{"formula": "ZnSnAs2", "sg": "Amm2", "xc": "r2SCAN meta-GGA", "energy relative to the I-42d order [meV/atom]": 48.47}
{"formula": "orthorhombic ordered In₀.₅Al₀.₅Bi", "sg": "Pmn2₁", "xc": "r2SCAN meta-GGA", "remark": "doubtful: it includes the strain energy of another functional's geometry", "energy relative to the I-42d order [meV/atom]": 4.452}
{"formula": "orthorhombic LiGaS₂", "sg": "Pmn2₁", "xc": "PET-OMat-S (machine-learned potential)", "energy relative to the I-42d order [meV/atom]": 89.86}